{"compound": "isolated neutral He–Sb diatomic system", "system": "lowest-energy electronic solution found, classical scattering integral over the repulsive part of the pair potential, energy as E_CM", "method": "scalar-relativistic Hartree-Fock", "remark": "not checked against measurements", "momentum-transfer cross section at 100 eV [Å²]": 1.85, "momentum-transfer cross section at 300 eV [Å²]": 0.906, "momentum-transfer cross section at 1000 eV [Å²]": 0.364, "momentum-transfer cross section at 3000 eV [Å²]": 0.135}
{"compound": "polar orthorhombic (Pca21) ZrO2 with Nb on 3.12% of the cation sites and N on 1.56% of the anion sites", "system": "stress-free, one quasi-random Zr31NbO63N cell, uniform polarization reversal with oxygen crossing the cation planes, through Pbcm", "method": "r²SCAN", "remark": "the same calculation in r2SCAN+rVV10 missed its lab check; real films switch at far lower fields", "homogeneous-switching coercive field from the path's steepest slope, forward [MV/cm]": 14.6, "homogeneous-switching coercive field from the path's steepest slope, backward [MV/cm]": 14.2}
{"compound": "Al/Ge co-doped ZrO2 (6.25/3.12 cat.%, antipolar o-phase, Pbca) with 1.56% of its O sites vacant for charge balance", "system": "fully relaxed, single Zr29Al2GeO63 SQS", "method": "DFT-LDA", "remark": "not checked against measurements; the polar phase is strongly distorted", "E − E_Pca2_1 [meV per formula unit]": 17.8}
{"compound": "interstitial Co atom in porous organosilicate glass (SiCOH) with two methyls per three Si atoms", "system": "q = +1, cell-to-cell mean", "method": "r²SCAN", "remark": "the glass is a bond-switching model; a saddle is unconfirmed", "Q_Bader(Co) at the saddle point of the migration path [e]": 0.80, "total magnetization at the diffusion saddle point [μ_B]": 2, "nearest-neighbor distance of Co at the transition state of migration [Å]": 1.76, "host strain energy at the saddle point of the hop [eV]": 0.84}
{"compound": "hydroxyl-terminated monoclinic-phase HfO2(001) carrying 7.6 bridging OH groups per nm², after 3.8 OH groups per nm² were each replaced by one Br", "system": "surface area of 1.05 nm² per cell", "method": "r2SCAN+rVV10", "change in the vacuum level from the unmodified surface, with potentials aligned deep in the slab [eV]": 1.08}
{"compound": "reaction InFBr2(g) + e⁻ → InFBr⁻(g) + Br(g)", "method": "PBE0-D3(BJ)//ωB97X-D3(BJ)", "remark": "not checked against measurements", "thermochemical threshold at 0 K [eV]": -0.06}
{"compound": "Ta2AlC", "space_group": "P6_3/mmc", "system": "copper replacing aluminum", "method": "r²SCAN", "Cu magnetic moment [μ_B]": 0.0, "defect relaxation volume [Å^3]": -0.9, "closest Cu-Ta contact [Å]": 2.84, "closest Cu-Al contact [Å]": 2.97}
{"compound": "amorphous indium gallium zinc oxide with an atomic ratio of In:Ga:Zn = 2:1:1", "system": "O atom (bonded to 3 In and 1 Ga; 3.30 Å from the defect) at interstitial H (charge -1; as a hydroxyl; nearest metals Ga at 2.5 Å, Ga at 2.6 Å, In at 2.7 Å, In at 2.7 Å and In at 2.8 Å)", "method": "r²SCAN", "remark": "not checked against measurements; a learned potential made the glass; metals trap two of the electrons, and in HSE06 such forms are almost never as stable as charge +1; includes a lasting rearrangement of the glass; without the cell's charged background, about 0.2 eV higher per unit of positive charge; with the core hole its sign may differ", "O 1s BE shift (initial state only) vs. mean O BE of the defect-free film [eV]": 0.71, "change in the atom's initial-state O 1s binding energy on introducing the defect [eV]": 0.11}
{"compound": "gas-phase reaction GaMe2(NEt2) → GaHMe2 + EtN=CHMe", "method": "r2SCAN-D4//PBE0-D3(BJ)", "remark": "not checked against measurements", "ΔH_rxn at 298 K [kJ/mol]": 122.0}
{"compound": "In-substituted Cu(111) with 25% In in the first atomic layer", "method": "r2SCAN+rVV10", "remark": "the added element's arrangement is assumed", "E_vac − E_F [eV]": 4.47}
{"compound": "rutile TiO2 with 4 Al for Ti and 4 Sb for Ti in 8 formula units", "system": "lowest arrangement found, stress-free, space group P-421m, the ideal rutile cell's axes a ≤ b", "method": "GGA-PBEsol", "remark": "the same calculation in PBEsol on the r2SCAN+rVV10 structure missed its lab check", "electronic dielectric constant along a": 4.09, "ε^∞_bb": 4.09, "high-frequency dielectric constant along c": 4.34}
{"compound": "O_i defect in amorphous In-Ga-Zn oxide, cation ratio In:Ga:Zn = 4:1:1", "system": "at a site where it rests at charge 0 as a peroxide ion, with O bonded to In at 2.12 Å, Ga at 2.18 Å, and O bonded to Zn at 1.97 Å, In at 2.12 Å", "method": "DD-PBE0", "remark": "a learned potential made the glass; not checked against measurements, and a related check on crystals missed; one site in one model; includes a lasting rearrangement of the glass", "(0/2-) defect level below the bottom of the conduction band [eV]": 1.43, "(0/2-) defect level above the top of the valence band [eV]": 1.54}
{"compound": "ionizing electron–GaCl2(AsH3) collision producing GaCl2 + AsH3⁺ + 2e in the gas phase", "method": "ωB97M-V//ωB97X-D3(BJ)", "remark": "not checked against measurements", "thermochemical threshold at 0 K [eV]": 10.03}
{"compound": "amorphous-phase Ga2O3", "system": "Ga atom (bonded to 5 O at 1.86 to 2.10 Å), non-defective cell, melt-quench realization 4", "method": "r2SCAN with semicore states", "remark": "such values missed their lab check; a learned potential made the glass", "⁷¹Ga QCC (C_Q) [MHz]": -22.5}
{"compound": "OH-covered a-SiO2 with 4.1 OH nm⁻²", "system": "reaction O-H* + O-Ru(EtCp)* → (O)2Ru* + EtCpH (later ligand exchange; following O-H* + Ru(EtCp)(dmpd) → O-Ru(EtCp)* + Hdmpd; the grafted Ru is bonded to one O and one OH of the surface; dmpd = 2,4-dimethylpentadienyl), A = 1.45 nm² per surface cell", "method": "r2SCAN+rVV10", "remark": "one patch of a glass that a learned potential made", "d(H–C) at the TS (bond formed) [Å]": 2.09, "d(Ru–O) at the TS (bond formed) [Å]": 2.12, "transition-state interatomic distance of the O–H bond broken in the reaction [Å]": 1.44, "TS bond length r(Ru–C), shortest of 5 bonds broken in the reaction [Å]": 2.11, "length of the longest of 5 scissile Ru–C bonds in the TS geometry [Å]": 2.18, "minimum possible magnitude of the imaginary frequency at the saddle point [1/cm]": 764}
{"compound": "a random bcc Mo0.917Ti0.083 alloy", "method": "r²SCAN", "mean QTAIM (Bader) charge of Mo [e]": -0.11, "mean QTAIM (Bader) charge of Ti [e]": 1.18}
{"compound": "amorphous In-Ga-Zn oxide (In:Ga:Zn = 1:3:2)", "system": "Zn atom (bonded to 5 O; 3.72 Å from the defect) at interstitial H (charge -1; as H on metal; nearest metals Zn at 1.6 Å, Ga at 1.8 Å, Zn at 2.8 Å, Zn at 2.9 Å and Ga at 2.9 Å)", "method": "r²SCAN", "remark": "such values missed their lab check; a learned potential made the glass; usually not the lowest form at this charge", "QCC C_Q for Zn-67 [MHz]": -9.0, "EFG asymmetry parameter η": 0.82}
{"compound": "the gas-phase dissociative electron attachment e⁻ + AlMe2Et → AlMeEt + CH3⁻", "method": "r2SCAN-D4//ωB97X-D3(BJ)", "remark": "not checked against measurements", "thermochemical threshold at 0 K [eV]": 3.37}
{"compound": "LaSi2", "space_group": "I4_1/amd", "system": "0.2 at% Si above stoichiometry", "method": "r2SCAN + transition-state theory with r2SCAN vibrations", "remark": "this method missed its lab check on diffusion in compounds; leaves out a mechanism that could be faster; a lower path may exist", "activation energy for net-transport (non-tracer) diffusion of whole formula units in the basal plane at 300 °C [eV]": 2.97, "common logarithm of the basal-plane net-transport diffusivity (not the tracer value) of whole formula units in cm²/s at 100 °C": -41.9, "common logarithm of the basal-plane net-transport diffusivity (not the tracer value) of whole formula units in cm²/s at 300 °C": -27.9, "common logarithm of the basal-plane net-transport diffusivity (not the tracer value) of whole formula units in cm²/s at 400 °C": -24.0, "in-plane (basal) D_0 of the net-transport diffusivity of complete formula units, not tracer [cm²/s]": 0.02, "basal-plane activation volume for net diffusive transport of whole formula units (not tracer diffusion) [atomic volumes]": 1.51}
{"compound": "the reactant complex of the gas-phase oxidative addition CuI + SiH2Cl2 → Cu(SiH2Cl)ClI", "system": "singlet", "method": "ωB97X-D3(BJ)", "Si-Cl bond length (bond that breaks during the reaction) [Å]": 2.11, "MBO(Si–Cl) for the bond broken during the reaction": 0.92, "Cu–Si distance (bond formed in the reaction) [Å]": 2.89, "Cu-Si MBO (bond formed on reaction)": 0.09, "Cu–Cl distance (bond formed in the reaction) [Å]": 2.24, "Cu-Cl MBO (bond formed on reaction)": 0.48}
{"compound": "process GeOF(g) + e⁻ → GeF(g) + O⁺(g) + 2e⁻", "method": "B2GP-PLYP-D3(BJ)//ωB97X-D3(BJ)", "remark": "not checked against measurements", "thermochemical threshold at 0 K [eV]": 17.47}
{"compound": "gas-phase reaction AlH2Me → AlH + CH4", "method": "PBE0-D3(BJ)", "remark": "not checked against measurements", "enthalpy of activation at 298 K (one step) [kJ/mol]": 292.1, "one-step entropy change on activation at 298 K and 1 bar [J/(mol K)]": 10}
{"compound": "NH3 adsorbed on Ir(111), with a quarter layer of O in fcc hollows (2×2)", "system": "coverage 0.98 per nm², intact", "method": "RPBE", "remark": "not checked against measurements", "ΔE_ads (negative means binding) [eV]": -0.97}
{"compound": "gaseous AlH⁺", "system": "doublet, cation of: aluminium monohydride", "method": "ωB97X-D3(BJ)", "E_ZPE [eV]": 0.107, "vibrational constant ω_e [1/cm]": 1723}